Calculated properties

Compound	Space group	lab value	Method	Computed E_gap [eV]
L12 Mn3Sb	-	-	DFT (r2SCAN)	0.00
CuFe2O4	Imma	-	r2SCAN+U	1.66
VO2	Pbca, No. 61	VO2 (P21/c): band gap 0.6 eV (298 K)	r2SCAN+U	0.36
CoSO3·5H2O	P1, No. 1	-	hybrid DFT (HSE06)	4.89
MgAl2ZrN4	R-3m, No. 166	-	hybrid DFT (HSE06)	2.73
Mo6AgC	I4mm, No. 107	-	DFT (r2SCAN)	0.00
MnCH3PO3·H2O	Pnma, No. 62	-	hybrid DFT (HSE06)	5.14
SnV2O5	P21/c, No. 14	-	r2SCAN+U+rVV10	0.53